Computed values

α-cristobalite SiO₂ (101) with silanol number α_OH = 4.9 nm⁻² (single silanols), surface O atom (bonded to Si, and to Hf of the adsorbate; 0.3 Å below the adsorbate-free surface's top heavy atom) beside the adsorbed product of the step O-HfCl3* + H2Se → O-HfCl2(SeH)* + HCl (earlier: HfCl4 binds at O-H and loses Cl as HCl), at a coverage of 0.61/nm²; PBEsol ΔSCF on r2SCAN+rVV10 geometries (remark: its lab check passed, but had no case like this; the product may have lower forms); O 1s core-electron binding energy (CEBE) from the adsorbate-free substrate's vacuum level on a scale anchored to one measured line 537.18 eV; O 1s CLS relative to the substrate component -0.77 eV
adsorbate-free hexagonal La₂O₃(0001), surface O atom (bonded to 5 La; 2.0 Å below the adsorbate-free surface's top heavy atom) beside the adsorbed product of the step HfCl4 → HfCl3* + Cl*, at a coverage of 0.83/nm²; HSE06 ΔSCF on r2SCAN+rVV10 geometries (remark: its lab check passed, but had no case like this; the product may have lower forms; a little less sure, as it converged slowly); O 1s core-electron binding energy (CEBE) from the adsorbate-free substrate's vacuum level on a scale anchored to one measured line 532.91 eV
hydroxylated monoclinic HfO₂(-111) surface (2.3 terminal OH/nm², 2.3 bridging OH/nm²), O atom (bonded to C, and to Hf of the surface; O-C 1.27 Å, O-surface Hf 2.20 Å) of intact adsorbed CoCp(CO)2, at a coverage of 0.76/nm²; HSE06 ΔSCF on r2SCAN+rVV10 geometries (remark: its lab check passed, but had no case like this; a bond of the surface opens); O 1s core-electron binding energy (CEBE) from the adsorbate-free substrate's vacuum level on a scale anchored to one measured line 536.44 eV; O 1s CLS relative to the substrate component 1.25 eV
gaseous bis(acetylacetonato)tin (Sn(acac)2), O atom (bonded to C and Sn; one of 4 alike), isolated gas-phase molecule; HSE06 ΔSCF on r2SCAN+rVV10 geometries; O 1s CEBE (vs. vacuum, calibrated to one measured line) 536.62 eV; O 1s chemical shift referenced to the oxygen atom bonded to 2 H in the free H₂O molecule -3.28 eV
Si₀.₅Ge₀.₅(100) with all dimers as OH–Si–Ge–H, alternating in orientation along the row, surface O atom (bonded to H and Si; level with the surface's top heavy atom; one of 4 alike); HSE06 ΔSCF on r2SCAN+rVV10 geometries (remark: one random arrangement of the alloy); O 1s CEBE (vs. vacuum, calibrated to one measured line) 536.50 eV
clean (-111) face of ZrO₂ in the monoclinic phase, surface O atom (bonded to 3 Zr, and to Hf of the adsorbate; 0.5 Å below the adsorbate-free surface's top heavy atom; one of 2 alike) beside the adsorbed product of the step Hf(NMe2)4 → Hf(NMe2)3* + NMe2*, at a coverage of 0.75/nm²; HSE06 ΔSCF on r2SCAN+rVV10 geometries (remark: its lab check passed, but had no case like this; the product may have lower forms); O 1s core-electron binding energy (CEBE) from the adsorbate-free substrate's vacuum level on a scale anchored to one measured line 535.18 eV; O 1s CLS relative to the substrate component 0.00 eV
TiN(001)/a-HfO₂/TiN(001) MIM structure, added O atom (bonded to 5 Ti at 2.05 to 2.26 Å; in the electrode's outer plane) at O on N's site (in the electrode's outer plane) in a stack; r2SCAN ΔSCF (remark: atoms' shifts narrowly missed their lab check; one small model of the interface; the stack has a lower, rebuilt form; the oxide's binding energies are probably too high); O 1s binding energy relative to the Fermi level, calibrated to one measured line 530.69 eV
amorphous Al₂O₃ with 7.2 OH groups/nm², O atom (in a molecule with no bond to the surface; bonded to Ru; one of 4 alike) of intact adsorbed RuO4, at a coverage of 0.90/nm²; HSE06 ΔSCF on r2SCAN+rVV10 geometries (remark: its lab check passed, but had no case like this; one small patch, and a learned potential made the glass; the surface is metastable, as it has a lower form; less sure, as electrons probably drifted into a level that the hole pulls down; a charge-transfer final state, so the main line may lie higher); O 1s core-electron binding energy (CEBE) from the adsorbate-free substrate's vacuum level on a scale anchored to one measured line 537.01 eV; O 1s CLS relative to the substrate component 1.02 eV
InGaZnO₄ (amorphous, bare surface), surface O atom (bonded to Ga and In, and to Ga of the adsorbate; 0.2 Å below the adsorbate-free surface's top heavy atom) beside reacted GaMe3 (split into C2H6Ga (on O) and CH3 (on Ga)), at a coverage of 0.86/nm²; HSE06 ΔSCF on r2SCAN+rVV10 geometries (remark: its lab check passed, but had no case like this; one small patch, and a learned potential made the glass; other products may be lower); O 1s core-electron binding energy (CEBE) from the adsorbate-free substrate's vacuum level on a scale anchored to one measured line 536.91 eV; O 1s CLS relative to the substrate component 0.86 eV
pristine NiAl (110) facet, O atom (in C3NiO3; bonded to C; O-C 1.17 Å; one of 2 alike) of reacted Ni(CO)4 (split into C3NiO3 (on Al and Ni) and CO (on Ni)), at a coverage of 1.08/nm²; RPBE ΔSCF on r2SCAN+rVV10 geometries (remark: its lab check passed, but had no case like this; other products may be lower); O 1s binding energy (referenced to the Fermi level, calibrated to one measured line) 531.36 eV
fluorinated anatase TiO2(001), with 4.7 terminal F per nm², surface O atom (bonded to 2 Ti; 0.9 Å below the surface's top heavy atom; one of 6 alike); r2SCAN ΔSCF on r2SCAN+rVV10 geometries (remark: its lab check passed, but had no case like this; the real surface's full reconstruction is left out); O 1s CEBE (vs. vacuum, calibrated to one measured line) 536.75 eV; O 1s CLS relative to the substrate component 0.14 eV; initial-state contribution to the O 1s core-level shift relative to the substrate peak -0.08 eV; final-state component of the O 1s CLS (referenced to the substrate line) 0.22 eV
amorphous Al2O3 on bixbyite In2O3(001), mean line of the regular O atoms inside the amorphous Al2O3 in a stack; PBEsol ΔSCF on HSE06 geometries (remark: one small model of the interface; includes this model's interface dipole); core-level O 1s binding energy (from the valence band maximum of bixbyite In2O3, calibrated to one measured line) 529.25 eV
0.25 ML O(fcc)/Ir(111)-(2×2), O atom (in OH; bonded to H, and to Ir of the surface) of reacted acetic acid (split into C2H3O (on Ir and O) and OH (on Ir)), at a coverage of 0.98/nm²; r2SCAN ΔSCF on r2SCAN+rVV10 geometries (remark: other products may be lower); O 1s binding energy (referenced to the Fermi level, calibrated to one measured line) 529.54 eV
(110) surface of molybdenum with a 2×1 superstructure of oxygen in threefold hollows at half-monolayer coverage, O atom (in OH; bonded to H, and to 3 Mo of the surface; one of 2 alike) of reacted H2O2 (split into 2 × OH (on Mo)), at a coverage of 0.89/nm²; r2SCAN ΔSCF on r2SCAN+rVV10 geometries (remark: other products may be lower); O 1s binding energy (referenced to the Fermi level, calibrated to one measured line) 532.11 eV
TaN(001)/a-Al₂O₃/TaN(001) stack with 4.8 extra O atoms per nm², O atom (bonded to 2 Al at 1.72 to 1.74 Å with an angle of 123°; 4.3 Å into the amorphous Al2O3 from the electrode's outer plane) in a stack; LAK ΔSCF on r2SCAN geometries (remark: atoms' shifts narrowly missed their lab check; one small model of the interface; the stack has a lower, rebuilt form; the oxide's binding energies are probably too high); O 1s binding energy relative to the Fermi level, calibrated to one measured line 530.85 eV
bare cubic TaN(100), distorted, O atom (in C2H3O; bonded to C, and to Ta of the surface) of reacted acetic acid (split into C2H3O (on Ta) and OH (on Ta)), coverage 0.65 per nm²; RPBE ΔSCF on r2SCAN+rVV10 geometries (remark: its lab check passed, but had no case like this; the thin slab distorts; the surface is metastable, as it has a lower form; the slab is probably too thin, so it may be 0.4 eV off; other products may be lower); O 1s binding energy (referenced to the Fermi level, calibrated to one measured line) 531.49 eV
gaseous nitrosyl fluoride (FNO), O atom (bonded to N), isolated gas-phase molecule; PBEsol ΔSCF on r2SCAN+rVV10 geometries; O 1s CEBE (vs. vacuum, calibrated to one measured line) 543.70 eV; O 1s chemical shift referenced to the oxygen atom bonded to 2 H in the free H₂O molecule 3.80 eV
fluorinated rutile SnO2(110), with 4.7 terminal F and 4.7 bridging F per nm², surface O atom (bonded to 3 Sn; 2.0 Å below the surface's top heavy atom; one of 12 alike); PBEsol ΔSCF on r2SCAN+rVV10 geometries (remark: its lab check passed, but had no case like this); O 1s CEBE (vs. vacuum, calibrated to one measured line) 538.60 eV; O 1s CLS relative to the substrate component 0.08 eV
TiN(111), with a full layer of O in the places of the next N, and H on one O in three, surface O atom (bonded to 3 Ti; 0.1 Å below the adsorbate-free surface's top heavy atom) beside reacted 1,3-dimethylimidazol-2-ylidene (turned into C5H9N2 (with H from the slab, with no bond to the surface)), coverage 1.08 per nm²; r2SCAN ΔSCF on r2SCAN+rVV10 geometries (remark: its lab check passed, but had no case like this; an idealized termination; other products may be lower; the hole is probably overscreened in this small cell); O 1s binding energy (referenced to the Fermi level, calibrated to one measured line) 530.11 eV
clean Rh(111) surface, O atom (bonded to C) of intact adsorbed COS, at a coverage of 1.01/nm²; PBEsol ΔSCF on r2SCAN+rVV10 geometries (remark: its lab check passed, but had no case like this; at best metastable, as a reacted form is lower); O 1s binding energy (referenced to the Fermi level, calibrated to one measured line) 532.53 eV
bare NiSi(010), in the setting Pnma, whose b is the shortest axis, O atom (bonded to C, and to Si of the surface) of intact adsorbed acetone, coverage 0.89 per nm²; r2SCAN ΔSCF on r2SCAN+rVV10 geometries (remark: its lab check passed, but had no case like this; the thin slab distorts; the surface is metastable, as it has a lower form); O 1s binding energy (referenced to the Fermi level, calibrated to one measured line) 530.91 eV
ZnO(10-10) (wurtzite, clean surface); HSE06 ΔSCF on r2SCAN+rVV10 geometries; O 1s core-level binding energy of an interior atom about 5 Å below the surface (relative to vacuum, calibrated against one experimental peak) 535.37 eV
gaseous (cyclopentadienyl)trimethoxotitanium (TiCp(OMe)3), O atom (bonded to C and Ti; one of 3 alike), isolated molecule; RPBE ΔSCF on r2SCAN+rVV10 geometries; O 1s CEBE (vs. vacuum, calibrated to one measured line) 536.44 eV; O 1s chemical shift referenced to the oxygen atom bonded to 2 H in the free H₂O molecule -3.46 eV
clean Pt(111) surface, O atom (in ClMoO2; bonded to Mo) of the adsorbed product of the step MoO2Cl2 → MoO2Cl* + Cl*, at a coverage of 0.94/nm²; PBEsol ΔSCF on r2SCAN+rVV10 geometries (remark: its lab check passed, but had no case like this; the program warned about the relaxation's electronic state; the product may have lower forms); O 1s binding energy (referenced to the Fermi level, calibrated to one measured line) 529.84 eV